First-principles data

We ran optB86b-vdW on Ca3GeI5In [P3m1] (remark: the crystal is unstable) and found that its ΔE for release of solid I is 0.75 eV per I atom.

When vacancy-ordered double perovskite cesium titanium iodide is calculated with rev-vdW-DF2, the ΔE for release of solid I is 0.79 eV per I atom.

When AsI2La2 [P-3m1] is calculated with r2SCAN+D4, the ΔE for release of solid I is 2.44 eV per I atom.

When ThAsI [R-3m] is calculated with r2SCAN+D4 (remark: the crystal is unstable), the ΔE for release of solid I is 0.87 eV per I atom.